First-principles data

compound	space group	case	method	remark	result
ScAgP2S6	P-31c, trigonal	-	r²SCAN	-	computed electronic band gap 2.17 eV
β1-NiZn	P4/mmm, tetragonal	(110)-oriented surface, 7.5 Å film	PBEsol	-	mean nearest-neighbour (NN) spacing 2.445 Å; film thickness t from the outermost nuclear positions 5.815 Å; minimum distance between any two atoms 2.407 Å
yavapaiite-type BaGeP2O8	-	F dopant on an O site (F_O) (4-fold site), 1 in 24	SevenNet-0+D3(BJ) (machine-learned potential)	-	substitution energy 0.74 eV
Mg2CdHg2S5	I-4m2, tetragonal	(100)-oriented surface, 8.2 Å film	LDA	doubtful: the cells may differ in a second way, such as a distortion that only some of them made, so their differences needn't come from the stated change	surface energy 0.51 J/m^2
YTaSe6	Pm, monoclinic	two-dimensional structure, 2 layers	PBE+D3(BJ)	-	density of electronic states g(E) within roughly 0.2 eV on either side of the Fermi level 0.243 states/eV per atom
Zr2N	P42/mnm	neutral N vacancy, 24-atom cell, Zr-rich	PBE	doubtful: it includes the strain energy of another functional's geometry	ΔE_f 0.33 eV
TiNbRu4Al2	R-3m, rhombohedral	(10-10)-oriented surface, 6.2 Å film	PBEsol	-	electron work function 4.30 eV
FeB-type LaSi	-	(001)-oriented surface, 5.9 Å film	SevenNet-l3i5 (machine-learned potential)	-	surface energy 0.75 J/m^2
CsMnP	P4/nmm, tetragonal	(100)-oriented surface, 3.8 Å film	PBEsol	-	magnetization M 0.91 Bohr magnetons per atom
LaSe	-	film with its surfaces parallel to the (110) planes, about 8 Å thick, with Pb for the outermost La	PBEsol	-	density of electronic states g(E) within roughly 0.2 eV on either side of the Fermi level 0.572 states/eV per atom
B2NP	P3m1, trigonal	-	PBE	-	cell volume per atom 8.9 Å^3/atom
GaAlAs2	P3m1, trigonal	neutral interstitial H (H_i), 36-atom cell	PBE	doubtful	M_tot per cell 0.354 μ_B; largest local spin magnetic moment μ_spin 0.052 μ_B
MgNi2O4	I4_1/a, tetragonal	-	r²SCAN	-	largest local spin magnetic moment μ_spin 0.859 μ_B
InGaAlN3	P3m1, trigonal	-	PBEsol0	-	computed largest eigenvalue gap in the neighborhood of the Fermi level 2.641 eV; computed electronic gap between occupied and empty levels 2.641 eV
SiSn	Cm, monoclinic	neutral Si-on-Sn antisite defect (Si_Sn) (site 3 of 5), 30-atom cell	PBEsol	-	density of electronic states g(E) within roughly 0.4 eV on either side of the Fermi level 0.112 states/eV per atom
TiGaSb	Fdd2	(100) surface, 3.9 Å film	PBEsol	-	density of electronic states g(E) within roughly 0.2 eV on either side of the Fermi level 0.653 states/eV per atom